Simulation summary

TiCu3S4 [I-42m], neutral Cu vacancy (site 2 of 2), 32-atom cell / PBEsol / density of states N(E) averaged over approximately EF ± 0.4 eV 0.750 states/eV per atom
(100) BrHK₂O surface [P2₁/m, no. 11], 12.6 Å thin film / HISS+SOC / computed band gap Eg 5.40 eV
As₃In₈PSb₄ [R3m, no. 160], Pᵢ[0], 48 atoms per supercell / r²SCAN / maximum displacement of a host atom from its unrelaxed position 1.456 Å
(001) InPt₄ surface [Imma, no. 74], 13.9 Å thin film / r2SCAN+D3(BJ)-ATM+SOC (remark: doubtful: it includes the strain energy of another functional's geometry) / surface formation energy 2.00 J/m^2
FeGeNb [Pnma, no. 62] / HSE03 / density of states N(E) averaged over approximately EF ± 0.4 eV 0.491 states/eV per atom
Pd₃Pt₁₂Ru [P4/mmm, no. 123], Ag_{Pt} (site 4 of 5), 1/24 substitution / SevenNet-l3i5 (machine-learned potential) / substitutional energy 0.50 eV
(112̄0) AsInTeZn surface [R3m, no. 160], 10.7 Å thin film / PET-OMat-S (machine-learned potential) / surface formation energy 0.35 J/m^2
Ni₄Sn₂Sr, film, in (101) orientation,, approximately 8 Å thick, with Pt on the outermost Ni sites / HISS / work function φ 3.89 eV
MgPdSi₂Sr [I4̄m2, no. 119], Pd_{Si}[0], pure-element reservoirs, 25-atom supercell / r²SCAN / ΔEf 0.12 eV
PdPtSi [Pnma, no. 62], v_{Pd}[0], 24 atoms per supercell / r²SCAN / average outward relaxation of the first-neighbor shell around the defect -0.019 Å / maximum displacement of a host atom from its unrelaxed position 0.099 Å
Br₆LaRbTl₂ [R3, no. 146], Sr_{Rb}, 1/4 substitution / r²SCAN / substitutional energy 0.67 eV
TaNiGe [Pnma] / PET-OMat-S (machine-learned potential) / heat of formation -0.44 eV per atom
Fe5GaSn2 [Cmmm] / BEEF-vdW / computed band gap Eg 0.00 eV
(100) IrTa₄ surface [I4/m, no. 87], 10.7 Å thin film / BEEF-vdW / density of states N(E) averaged over approximately EF ± 0.2 eV 0.947 states/eV per atom
chalcopyrite CuInSe₂ [I4̄2d, no. 122] / r²SCAN / lattice parameter a 5.803 Å / c-axis lattice parameter 11.67 Å / mass per unit volume 5.683 g/cm3 / average nearest-neighbor distance 2.472 Å / mean separation ⟨d⟩ between selenium and its 4 closest neighbors 2.521 Å [observed: a = 5.782 Å (chalcopyrite), density = 5.77 g/cm³ (chalcopyrite)]
Ag₃Au₂ [C2/m, no. 12] / PBEsol / average volume per atom 16.8 Å3/atom
(101̄0) Ga₂Mn₂Si surface [P3̄m1, no. 164], 10.4 Å thin film / r²SCAN / work function φ 4.36 eV
TaRe3S4Te4 [R3m] / PBEsol / density of states N(E) averaged over approximately EF ± 0.4 eV 0.415 states/eV per atom
CaGe₂Ir₂ [I4/mmm, no. 139] / HSE06 / density of states N(E) averaged over approximately EF ± 0.4 eV 0.233 states/eV per atom
PbZn$_3$S$_4$ [P-43m, No. 215], B incorporated on the Zn sublattice, 1-in-12 replacement / optPBE-vdW (remark: doubtful: it includes the strain energy of another functional's geometry) / substitutional energy 2.87 eV
Ni₆Sb [P4/mmm, no. 123], v_{Ni}[0] (site 2 of 3), 28 atoms per supercell / r2SCAN+rVV10 / density of states N(E) averaged over approximately EF ± 0.4 eV 0.953 states/eV per atom / spin polarisation near the Fermi level -54.89 % / cell spin magnetic moment 11.02 μ_B / largest local magnetic moment (spin contribution) 0.907 μ_B
(100) MoNbO₄ surface [I4̄m2, no. 119], 6.0 Å thin film / PBEsol / density of states N(E) averaged over approximately EF ± 0.2 eV 0.501 states/eV per atom
HfTe₄ [P4/mcc, no. 124] / PET-OMAD-S (machine-learned potential) / bulk elastic modulus 33 GPa
YCoSi [P4/nmm], (100) surface, 3.9 Å film / BEEF-vdW / density of states N(E) averaged over approximately EF ± 0.2 eV 0.778 states/eV per atom
(110) IrMo surface [P4/mmm, no. 123], 7.7 Å thin film / HSE06 (remark: doubtful: it includes the strain energy of another functional's geometry) / surface formation energy 3.55 J/m^2
(001) GaPd₈Te₂ surface [P1̄, no. 2], 12.7 Å thin film / r²SCAN (remark: doubtful: the cells may differ in a second way, such as a distortion that only some of them made, so their differences needn't come from the stated change) / work function φ 4.70 eV
(112̄0) CuMgS₂ surface [P3m1, no. 156], 7.6 Å thin film / MGGAC / work function φ 5.96 eV
CoHf₆Se₂ [P31m, no. 157] / vdW-DF3-opt1 / density of states N(E) averaged over approximately EF ± 0.4 eV 0.625 states/eV per atom
CaNiGa2 [Cmcm], (001) surface, 13.8 Å film / r²SCAN / work function φ 4.16 eV
Pt₂Sn₃ [R3̄c, no. 167], Bi_{Sn}, 1/18 substitution / HSE06 / density of states N(E) averaged over approximately EF ± 0.4 eV 0.311 states/eV per atom
C₂Mn₃Zn [P6₃/mmc, no. 194], Cr_{Mn} (3-fold site), 1/24 substitution / r2SCAN+rVV10 / density of states N(E) averaged over approximately EF ± 0.4 eV 0.409 states/eV per atom / spin polarisation near the Fermi level -24.69 % / cell spin magnetic moment 57.56 μ_B / largest local magnetic moment (spin contribution) 2.748 μ_B
CuGeInO₄ [Cc, no. 9], Sn_{Ge}, 1/4 substitution / HSE06 / computed max. energy gap near EF 0.921 eV / computed HOMO-LUMO gap 0.921 eV